Crystal	Case	Method	Remark	Result
an isolated pair of neutral Co and Tl atoms	lowest electronic state found, head-on collision, by centre-of-mass energy	scalar-relativistic CCSD(T)	not checked against measurements; lacks spin-orbit coupling, which matters here; less sure, as one determinant describes the pair poorly	closest-approach distance at 30 eV 1.420 angstrom
an isolated pair of neutral Co and Te atoms	lowest electronic state found, head-on collision, by centre-of-mass energy	scalar-relativistic PBE0	not checked against measurements	closest-approach distance at 1000 eV 0.621 angstrom; closest-approach distance at 3000 eV 0.4477 angstrom